Simulation summary

According to rev-vdW-DF2, Ti(NH2)Br2 on N/Ti-terminated TiN(100) has a closest Ti(ads)–N(surf) contact of 1.95 Å, a shortest Ti_ads–Ti_surf distance of 2.86 Å, a closest Br(ads)–Ti(surf) contact of 2.85 Å, a closest N(ads)–Ti(surf) contact of 2.17 Å, a Ti–Br bond distance in the adsorbate of 2.46 Å and a Ti–N bond distance in the adsorbate of 2.01 Å.